Simulation summary

one Ir atom adsorbed on the Cu(100) slab with an applied equibiaxial tensile strain of 1.5%; r2SCAN+rVV10 (remark: this method missed its lab check on metal adatoms); adsorption energy from the free atom (negative if bound): -5.089 eV
Sn_1 on Ag(111); r2SCAN+rVV10 (remark: this method missed its lab check on metal adatoms); adsorption energy from the free atom (negative if bound): -2.961 eV